Calculated properties

Formula	Symmetry	Case	Method	Remark	Result	experimental value
SrTa2P2O11	Cm	-	r2SCAN meta-GGA	doubtful	hole mass (harmonic mean over directions) 1.742 m_e	-
C4H10N2O2	Pnma	+1.6% biaxial strain in the (100) plane, other dimensions held	r2SCAN+D4	-	hole mass (harmonic mean over directions) 3.379 m_e; energy relative to the unstrained cell 0.725 meV/atom; mean in-plane stress, positive in tension 0.783 GPa	-
half-Heusler TiPtGe	F-43m	+3.6% shear strain between [001] and [110]	optB88-vdW	-	hole mass (harmonic mean over directions) 0.647 m_e; energy relative to the unstrained cell 5.551 meV/atom; shear stress 2.733 GPa	-
Cs2ScAgH6	Fm-3m	-	DFT (PBEsol)	doubtful	hole mass (harmonic mean over directions) 0.966 m_e	-
β-Zn2V2O7	C2/m	-	GLLB-SC	-	hole mass (harmonic mean over directions) 2.317 m_e	-
C8H6BrN	P-1	-	r2SCAN+D3(BJ)	doubtful	hole mass (harmonic mean over directions) 3.353 m_e	-
CsHgN3O6	R3	(0001) in-plane biaxial strain of -1.5%	TASK	doubtful	hole mass (harmonic mean over directions) 1.327 m_e	-
KAg2PCl6	R3	(0001) in-plane biaxial strain of +2%	HSE06 hybrid DFT	doubtful	hole mass (harmonic mean over directions) 2.085 m_e	-
TiZrO4	C2/m	-	mBJ	-	hole mass (harmonic mean over directions) 3.797 m_e; median energy of the optical transitions 7.432 eV	-
Rb2GeSb2	Ibam	-	r2SCAN meta-GGA	-	hole mass (harmonic mean over directions) 0.764 m_e; shear modulus (Hill average) 7.01 GPa; Young's modulus (Hill average) 18.38 GPa; Poisson's ratio (Hill average) 0.311; longitudinal speed of sound in a polycrystal 2.536 km/s	-
CsLuCl2Br2	R3m	under 2 GPa pressure	r2SCAN meta-GGA	-	hole mass (harmonic mean over directions) 1.493 m_e	-
COSe	R3m	under 1 GPa pressure	r2SCAN+D3(BJ)	-	hole mass (harmonic mean over directions) 1.960 m_e	-
C6Al2Cl10N2S4	P-1	at 0.5 GPa	rVV10	-	hole mass (harmonic mean over directions) 2.659 m_e	-
AlBN2	P-4m2	(110) in-plane biaxial strain of +3%	GLLB-SC	-	hole mass (harmonic mean over directions) 0.940 m_e	-
Pb3SnSe2Te2	R3m	-	r2SCAN meta-GGA	doubtful	hole mass (harmonic mean over directions) 0.110 m_e	-
CsScH2P2O8	P21/c	-	r2SCAN meta-GGA	doubtful	hole mass (harmonic mean over directions) 2.828 m_e	-
Sr2Ca2Sb2S	I4/mmm	[001]–[110] shear strain: +6.75%	MS-PBEl	-	hole mass (harmonic mean over directions) 0.359 m_e; energy relative to the unstrained cell 9.106 meV/atom; shear stress 1.264 GPa	-
Cd7Se5Te2	R3m	-	r2SCAN meta-GGA	-	hole mass (harmonic mean over directions) 0.320 m_e	-
NaScW2O8	P-3m1	-	DFT (PBEsol)	doubtful	hole mass (harmonic mean over directions) 3.597 m_e	-
YAgSSe	P21	-	DFT (PBEsol)	-	hole mass (harmonic mean over directions) 0.483 m_e	-
C20H8I2Mn2O8S2	P-1	-	DFT-LDA	doubtful	hole mass (harmonic mean over directions) 3.982 m_e	-
MgGeTl2In2O8	Cm	-	r2SCAN meta-GGA	doubtful	hole mass (harmonic mean over directions) 1.190 m_e	-
C4H10	P21/c	at 1 GPa	HISS	doubtful	hole mass (harmonic mean over directions) 3.330 m_e	-
SiO2	Ama2	under 4 GPa pressure	DFT (PBEsol)	-	hole mass (harmonic mean over directions) 3.911 m_e	-
Ti3SnO8	P2	-	GFN1-xTB (tight binding)	-	hole mass (harmonic mean over directions) 1.176 m_e	-
BaZrO3	P21/m	fixed BaTiO3 cell	DFT-LDA	-	hole mass (harmonic mean over directions) 1.786 m_e	-
Cs2Rb2KCuBi2	R-3m	-	DFT (PBEsol)	doubtful	hole mass (harmonic mean over directions) 1.469 m_e	-
PbMg4S3Se2	Imm2	-	HSE06 hybrid DFT	doubtful	hole mass (harmonic mean over directions) 2.089 m_e	-
SbS2	C2/m	(001) in-plane biaxial strain of -1.5%	r2SCAN+D3(BJ)	-	hole mass (harmonic mean over directions) 0.380 m_e; energy relative to the unstrained cell 3.334 meV/atom; mean in-plane stress, positive in tension -1.478 GPa	-
4H-GeC	-	-1.5% uniaxial deformation along [0001]	r2SCAN+D3(BJ)-ATM	-	hole mass (harmonic mean over directions) 0.400 m_e; energy relative to the unstrained cell 4.161 meV/atom; uniaxial stress, positive in tension -7.441 GPa	-
FrRbNaSb	P-3m1	-	r2SCAN meta-GGA	doubtful	hole mass (harmonic mean over directions) 0.904 m_e	-
rhombohedral Se	R-3	under 1.5 GPa pressure	vdW-DF3-opt2	doubtful	hole mass (harmonic mean over directions) 0.278 m_e	Se (trigonal, P3121) at ambient pressure: hole mass = 1.4 m_e (density-of-states)